Within r2SCAN + one-dimensional multiphonon theory with HSE06 coupling, interstitial C next to interstitial H in 4H-SiC (P63mc) (net spin 0 μB at charge +1 and 1 μB at charge 0) (remark: depends on where the coupling is taken; such values missed their lab check badly, and real capture can be far faster) is found to have a direct nonradiative multiphonon hole capture cross section at T = 300 K, initial charge state 0 of 9.7e-18 cm².